DFT results

compound & theory & remark & result \\
\hline
10^19.78 cm⁻³ Ga-doped silicon grown at a temperature of 1000 °C & our DFT code (r2SCAN) & - & log10 of the holes per cm³ 19.78 \\
GaAs, doped with 10^19.08 cm⁻³ Be, grown at 880 °C with anion share 0.53 and 10^−1 bar of hydrogen, annealed at 550 °C & HSE (33% exact exchange) defect energies in mass action & - & log10 of the holes per cm³ 19.08; log10 of the compensating charge per cm³ 14.34 \\
ZnSe with 10^18.3 lithium dopant atoms per cubic centimetre, synthesized at 850 °C with the anion share set to 1 & our DFT code (r2SCAN) & - & log10 of the holes per cm³ 18.03; supersaturation -0.774 eV \\
10^20.4 cm⁻³ Ga-doped germanium grown at a temperature of 600 °C & VASP (PBEsol with hybrid band edges) & - & log10 of the holes per cm³ 20.40; acceptor level 0.00817 eV \\
sodium-doped CuGaO2 with a dopant concentration of 10^19.75 cm⁻³, annealed at 400 °C after growth at 1100 °C, an anion share of 1, a copper share of 0 and a hydrogen partial pressure of 10^−2 bar & our DFT code (r2SCAN) & hydrogen from H2 or its compound with the anion, whichever gives it the lower chemical potential & log10 of the holes per cm³ 20.17; log10 of the solubility per cm³ 20.49; supersaturation -0.214 eV \\
4H-SiC, doped with 10^19.95 cm⁻³ Al, grown at 2200 °C with anion share 1 & VASP (PBEsol with hybrid band edges) & - & log10 of the holes per cm³ 17.56; acceptor level 0.354 eV; supersaturation -0.329 eV \\
GaSe with dopant densities of 10^16.6 cm⁻³ for Mg and 10^16 cm⁻³ for O after growth at 900 °C with anion share 1 & our DFT code (r2SCAN) & - & log10 of the holes per cm³ 16.36; log10 of the compensating charge per cm³ 14.01; supersaturation -0.0671 eV \\
WS2, doped with 10^20.6 cm⁻³ Nb, grown at 1000 °C with anion share 0.75 & VASP (PBEsol with hybrid band edges) & - & log10 of the holes per cm³ 20.60; acceptor level 0.186 eV; supersaturation 0.144 eV \\